Calculated properties

Formula  Space group  Case  Method  Result
orthorhombic MgZn2O3 (magnesium zinc oxide)  Pmm2  N_O defect (site 4 of 4), substituted fraction x = 1/24  DFT (PBE)  substitution energy 5.24 eV
Sb2POCl  P4/nmm  (100) surface, 7.8 Å film  DFT (PBEsol)  calculated band gap 0.52 eV
Ca4PSbO  I4mm  (100) surface, 11.3 Å film  DFT (PBEsol)  surface energy 0.89 J/m2
hexagonal WMoS2Te2  P-6m2  Al_Mo defect, substituted fraction x = 1/4  PET-OMat-S+D3(BJ) (machine-learned potential)  substitution energy 1.56 eV
tetragonal Ba2HfO4 (barium hafnium oxide)  I4/mmm  (001) facet, film thickness 6.8 Å  HSE06@PBE  electron affinity 0.94 eV
rhombohedral SnSi3C2Ge2  R3m  -  DFT (PBE)  formation energy 0.42 eV/atom
orthorhombic MgCd3O4 (magnesium cadmium oxide)  Amm2  (010) facet, film thickness 13.0 Å  DFT (PBE)  electron affinity 4.92 eV
orthorhombic BeZn2S2Te  Imm2  (010) facet, film thickness 7.8 Å  PBE+D3(BJ)  ionization energy 4.83 eV
ZrNCl  R-3m  sheet, 2 layers  DFT-LDA  ionization energy 6.82 eV
monoclinic Li4H8O4BrCl3  Pm  -  DFT (PBEsol)  mean electronic relative permittivity 2.835; long-wavelength refractive index (mean over directions) 1.684
orthorhombic CsRbO2 (cesium rubidium oxide)  Imm2  (100) facet, film thickness 8.4 Å  SevenNet-0 (machine-learned potential)  surface energy 0.29 J/m2
orthorhombic CoCuAl2 intermetallic  Pmn2_1  (100) facet, film thickness 8.2 Å  MACE-MPA-0 (machine-learned potential)  surface energy 1.38 J/m2